First-principles data

Formula  Symmetry  System  Theory  Result
SnF$_{3}$  Fm$\bar{3}$m, No. 225  -  r2SCAN  density 3.54 g/cm³; cohesive energy 4.04 eV/atom
cubic antiperovskite Li$_{3}$SeF  -  -  r2SCAN  binding energy of a hydrogen-like acceptor 49.06 meV; orbital radius of a hydrogen-like acceptor 7.6 Å; static permittivity that screens a point charge 18.6
DySCl  Pmmn, No. 59  -  r2SCAN+rVV10  density 4.84 g/cm³; energy above competing phases 20 meV/atom
V$_{2}$CdMg$_{3}$F$_{12}$(100) slab  Cmm2, No. 35  -  r2SCAN+U  ionization potential 4.59 eV
Ga$_{3}$Mg$_{2}$Ag$_{2}$NaS$_{8}$  P2, No. 3  -  HSE06  calculated least direct gap 2.67 eV; calculated band gap with spin-orbit coupling 2.56 eV; density 3.48 g/cm³; energy above competing phases 40 meV/atom
MoVZn$_{2}$RbO$_{8}$(20$\bar{1}$) slab  P2$_{1}$/c, No. 14  -  the study of adsorption in HSE06 (starting from r2SCAN's structures)  adsorption energy of H2O by HSE06 -0.70 eV; adsorption energy of NH3 by HSE06 -1.05 eV; adsorption energy of H2O less that of NH3 by HSE06 0.35 eV
Hf$_{2}$Ge$_{2}$TeSe  P4mm, No. 99  -  r2SCAN+rVV10  formation energy -0.91 eV per atom
ZrLu$_{2}$CaSeS$_{5}$  P1, No. 1  -  r2SCAN+rVV10  bulk modulus 77 GPa
Pd$_{9}$B$_{2}$  P$\bar{3}$1m, No. 162  -  r2SCAN  net magnetic moment 0.00 μB per atom
Nb$_{6}$Lu$_{6}$C$_{11}$  C2/m, No. 12  -  r2SCAN  density 9.53 g/cm³; energy above competing phases 143 meV/atom; cohesive energy 6.98 eV/atom; states at Fermi level 0.36 per eV per atom
VK$_{2}$SbS$_{5}$  Pnma, No. 62  -  r2SCAN+rVV10  formation energy -1.04 eV per atom
SiAsS  Pnna  (001) surface, against: water  r2SCAN+rVV10  semilocal ionisation energy 5.95 eV; semilocal electron affinity 3.62 eV